DFT results

compound  case  method  result
gaseous CS  name: carbon monosulfide  ωB97X-D3(BJ)  C-S distance 1.523 Å
gaseous H2CS  name: thioformaldehyde  ωB97X-D3(BJ)  C-S distance 1.597 Å; C-H distance (center to ligand) 1.090 Å; H-C-H angle 116 degrees; H-C-S angle 122 degrees